Simulation summary

When the band of the O-H stretch of OH bonded to Si (one mode per cell) at the reacting site before the step Mg-O-H* + HfCl4 → Mg-O-HfCl3* + HCl (earlier: MgCp2 binds at O-H and loses Cp as CpH, then H2O replaces the grafted group's Cp with OH, releasing CpH) on α-cristobalite SiO2(101) with 4.9 single silanols per nm² (1.6 nm² cell) is calculated with rev-vdW-DF2 (remark: such values missed their lab check in r2SCAN+rVV10; other bonds also changed, which the equation doesn't show), the vibrational frequency in the harmonic approximation is 3636 1/cm.